Computed values

Formula	Case	Method	Remark	Result
gaseous NbH2	name: niobium dihydride	ωB97M-V//ωB97X-D3(BJ)	not checked against measurements; not a one-electron transition, so may not be a spectrum's first strong band	vertical ionization energy 7.53 eV
underdense amorphous InGaZnO$_4$ of density 5.24 g/cm³	Ga atom (neighbours O at 1.83, 1.84, 2.00, 2.02 and 2.04 Å; nearest metal Ga at 2.80 Å), pristine structure from quench run 3	HSE06 ΔSCF on r2SCAN geometries	not checked against measurements; a learned potential made the glass	core-level Ga 2p binding-energy shift (relative to its element's mean in the defect-free film) 0.25 eV